First-principles data

When NdPt3B [P4mm] is calculated with r2SCAN (remark: 4f levels left out), the calculated electronic band gap is 0.0 eV.
When BaCu2Te2 [Pnma] is calculated with HSE06, the calculated electronic band gap is 1.3 eV.